DFT results

Calculations on the reaction HfCp(NMe2)3 → Hf(C5H5)(NMe2)2* + NMe2* (HfCp(NMe2)3 = (cyclopentadienyl)tris(dimethylamido)hafnium) at a full inhibitor layer of thiophene (bound by thiophene → C4H3S* + ½ H2; 4.7 per nm²), less one molecule per cell, on bare Cu(111) (1.48 nm² cell, gas at 10 Pa) with transition-state theory on optB88-vdW//r2SCAN+rVV10 (remark: not checked against measurements; a surface atom is drawn up, over an unknown barrier; an unconfirmed saddle; the inhibitors move aside, over an unknown barrier; with estimated vibrations) yield a log10 of the surface reaction rate constant relative to the adsorbed state, k in s⁻¹, T = 250 °C of -8.8.
With transition-state theory on rev-vdW-DF2//r2SCAN+rVV10, we obtain for the reaction O-H* + Mo(MeCp)(CO)2(NO) → O-Mo(CO)2(NO)* + MeCpH (Mo(MeCp)(CO)2(NO) = dicarbonyl(methylcyclopentadienyl)(nitrosyl)molybdenum) at a full inhibitor layer of acetic acid (bound by AcOH + OH* → C2H3O2* + H2O; 3.4 per nm²), less one molecule per cell, on a-SiO2 (4.1 OH/nm²) (1.45 nm² supercell, gas pressure 10 Pa) (remark: not checked against measurements; a higher saddle may lie on the way; an unconfirmed saddle; one patch of a glass that a learned potential made; the slab has a lower form; with estimated vibrations) a log10 of the surface reaction rate constant relative to the adsorbed state, k in s⁻¹, T = 250 °C of -2.6.